* C10H11BrN4 (space group P-1): r2SCAN+rVV10 C45 -2.2 GPa, C46 1.6 GPa, C56 -1.7 GPa